Calculated properties

| Compound | Case | Method | Remark | Result |
|---|---|---|---|---|
| unsupported (001) nanosheet comprising 6 cationic layers of m-HfO2 (P21/c) | with 3 H2O taken up on each face per 26 Å² cell | HSE06 on r2SCAN+rVV10 geometries | not checked against measurements; some molecules are loosely bound and turn easily; sensitive to the arrangement of H | unsigned vacuum potential jump ΔV_vac between opposite faces 0.00 eV; ionization potential change ΔI compared with the bare slab (bulk valence band top to vacuum level, both faces averaged) -0.75 eV |
| unsupported 6-cation-layer ZrO2 (110) slab cleaved from the tetragonal P42/nmc phase | indexed on a 3.6 × 3.6 × 5.2 Å cell, with 2 NH3 taken up on each face per 26 Å² cell | LDA on r2SCAN+rVV10 geometries | not checked against measurements; it may have no barrier to the lower form; sensitive to the arrangement of H; only metastable | unsigned vacuum potential jump ΔV_vac between opposite faces 0.01 eV |
| a free-standing (010) film of 6 cation layers cut from monoclinic (P21/c) Hf0.5Zr0.5O2 | Hf and Zr in alternate planes, with 1 NH3 taken up on each face per 27 Å² cell | PBEsol on r2SCAN+rVV10 geometries | not checked against measurements; sensitive to the arrangement of H | unsigned vacuum potential jump ΔV_vac between opposite faces 0.03 eV |